Within r²SCAN, Rb2Te2O7 [Pbam, no. 55] is found to have a calculated band gap of 1.55 eV.

Within HSE06, SrNi2Bi2 [P21/m, no. 11] is found to have a calculated band gap of 0.00 eV.

Within r²SCAN+rVV10, Na2MgZr2Se6 [C2/m, no. 12] is found to have an electrons per atom (filled shells, Zr 4d) of 2.6, an electrons per atom (filled shells, Se 4p) of 4.9 and a band centre from the valence band top (filled shells, Se 4p) of -2.17 eV.

Within r²SCAN, MgHf5N6 [C2/m, no. 12] is found to have a unscreened plasma energy of free electrons of 6.05 eV, a least unscreened plasma energy over polarisations of 5.06 eV, a lowest plasmon of 2.98 eV, a width of clear window above plasmon of 0.12 eV, a plasmonic quality −ε1/ε2 at 633 nm of 2.7 and a sunlight absorbed by an opaque piece of 26 %.

CeEuAgTe3 [Cmcm, no. 63] was studied in r²SCAN+rVV10, where its mean electron effective mass equals 1.10 m_e.

ScVN2 [P63/mmc, no. 194] was studied in r²SCAN, where its bulk modulus equals 272 GPa.

Within r²SCAN, Mg5Pd6Sb [Cmmm] is found to have a unscreened plasma energy of free electrons of 5.55 eV, a least unscreened plasma energy over polarisations of 5.32 eV, a lowest plasmon of 14.68 eV, a plasmonic quality −ε1/ε2 at 633 nm of 0.95, a sunlight absorbed by an opaque piece of 31 % and a daylight through a 10 nm film of 45 %.

La12Co6Pd [Im-3] was studied in r²SCAN, where its net magnetic moment equals 0.04 μB/atom.